First-principles data

| Crystal | Space group | Functional | Result |
|---|---|---|---|
| Cl12Cs4Ge3Pb | Im-3m, no. 229 | r2SCAN+rVV10 | EFG asymmetry parameter η at the Ge site 0.00; Ge quadrupolar coupling constant C_Q (absolute value) 9.81 MHz; highest ν_NQR(Ge) 1.64 MHz |
| Sr4MgTi3O12 (strontium magnesium titanium oxide) | Im-3m, no. 229 | r2SCAN meta-GGA | EFG asymmetry parameter η at the Ti site 0.00; Ti quadrupolar coupling constant C_Q (absolute value) 34.3 MHz; highest ν_NQR(Ti) 7.36 MHz |
| MgZr2Ru5Si2 (magnesium zirconium ruthenium silicide) | P4/mbm, no. 127 | r2SCAN meta-GGA | EFG asymmetry parameter η at the Si site 0.06 |
| B12Fr2H12 | Fm-3, no. 202 | r2SCAN meta-GGA | EFG asymmetry parameter η at the H site 0.04; H quadrupolar coupling constant C_Q (absolute value) 0.137 MHz; highest ν_NQR(H) 0.104 MHz |
| Sr2MgPtO6 (strontium magnesium platinum oxide) | Fm-3m, no. 225 | r2SCAN meta-GGA | EFG asymmetry parameter η at the O site 0.01; O quadrupolar coupling constant C_Q (absolute value) 6.11 MHz; highest ν_NQR(O) 1.83 MHz |
| NiMn2S4 (nickel manganese sulfide) | Fd-3m, no. 227 | r2SCAN meta-GGA | EFG asymmetry parameter η at the S site 0.00; S quadrupolar coupling constant C_Q (absolute value) 2.03 MHz; highest ν_NQR(S) 1.02 MHz |
| RbLi2YCl6 | R-3 | r2SCAN+rVV10 | EFG asymmetry parameter η at the Y site 0.00; electric field gradient (EFG) V_zz at chlorine nuclei 2.03 ×10²¹ V/m²; EFG asymmetry parameter η at the Cl site 0.25; Cl quadrupolar coupling constant C_Q (absolute value) 4.02 MHz; highest ν_NQR(Cl) 2.03 MHz |
| YPd12B4 (yttrium palladium boride) | Im-3, no. 204 | r2SCAN meta-GGA | EFG asymmetry parameter η at the B site 0.00; B quadrupolar coupling constant C_Q (absolute value) 0.097 MHz; highest ν_NQR(B) 0.049 MHz |